Computed values

[HSE06//r2SCAN+rVV10] Si(111) with a full OH monolayer on the surface Si atoms, after 5.2 nm⁻² of the OH have been replaced by F, reaction OH(surface) + HF(g) → F(surface) + H2O(g), surface area of 1.15 nm² per cell (remark: r2SCAN+rVV10 missed its lab check on metals): avg. reaction energy, zero to current coverage = -0.33 eV, mean differential reaction energy over the coverage step from 2.6 per nm² to this coverage = -0.32 eV